Computed values

Crystal, Case, Method, Remark, Formation energy at the electrode's Fermi level (against H2 molecules) [eV]
H interstitial in a stack of amorphous HfO2 between two TiN(001) electrodes with 5.2 more O per nm², "2.4 Å from the electrode's outer plane at interface 1, 8.6×10¹³ per cm²", LAK, one site in one model; not checked against measurements, -0.29